Computed values

Compound	Space group	Theory	Remark	Bulk modulus divided by modulus of rigidity	Longitudinal wave speed cL [km/s]	Shear-wave speed cs [km/s]	Average elastic wave velocity vm [km/s]	Debye temperature θD [K]	Minimum lattice thermal conductivity [W/m-K]
ScCoIrSi2	I-4m2	DFT (r2SCAN)	metallic, and in good metals electrons carry most of the heat	1.87	6.26	3.50	3.89	474	1.2
La3ScSb2	Immm	r2SCAN+rVV10	metallic, and in good metals electrons carry most of the heat	2.02	3.81	2.08	2.32	220	0.45
C5H10Cl3MoO2	P-1	r2SCAN+rVV10	-	1.89	3.11	1.73	1.93	253	0.71
Mg2IrAu	P4/mmm	DFT (r2SCAN)	metallic, and in good metals electrons carry most of the heat	2.01	4.25	2.32	2.59	307	0.78